Simulation summary

α-Al2O3 (R-3c), Ga on Al's site next to La on Al's site, charge +1, spin 1/2, about C1 symmetry, nucleus: O with 3 Al at 1.87 to 2.00 Å and 1 O at 2.13 Å, with the most spin
functional: DD-PBE0 on HSE06 geometries
a<sub>iso</sub>(¹⁷O): -61.5 MHz
¹⁷O dipolar hyperfine coupling T (A∥ = a<sub>iso</sub> + 2T): -101 MHz
¹⁷O quadrupole coupling constant: -10.2 MHz
integrated spin magnetization in the atom's Voronoi volume: 0.616 electrons

ferroelectric orthorhombic hafnium oxide, complex of an oxygen interstitial and an oxygen interstitial, charge -1, spin 1/2, about C1 symmetry, nucleus: O with 1 O at 2.01 Å and 3 Hf at 2.05 to 2.47 Å, part of the defect and with the most spin
functional: HSE06 hybrid DFT
remark: this charge is never the stable one; the electron may be partly the host's own
a<sub>iso</sub>(¹⁷O): -62.9 MHz
¹⁷O dipolar hyperfine coupling T (A∥ = a<sub>iso</sub> + 2T): -90.7 MHz
¹⁷O quadrupole coupling constant: -8.23 MHz
η<sub>Q</sub>: 0.24
integrated spin magnetization in the atom's Voronoi volume: 0.551 electrons
net s-electron spin within the atom's projector augmented-wave sphere: 0.011 electrons

monoclinic ZrO2 (P21/c), Sc on Zr's site next to interstitial H, charge -1, spin 1/2, about C1 symmetry, nucleus: O with 1 H at 0.98 Å, 1 Sc at 2.14 Å and 2 Zr at 2.22 to 2.24 Å, 2.22 Å from the atom with the most spin
functional: PBEsol on HSE06 geometries
remark: this charge is never the stable one
a<sub>iso</sub>(¹⁷O): -2.53 MHz
¹⁷O dipolar hyperfine coupling T (A∥ = a<sub>iso</sub> + 2T): -2.92 MHz
¹⁷O quadrupole coupling constant: -5.68 MHz
integrated spin magnetization in the atom's Voronoi volume: 0.021 electrons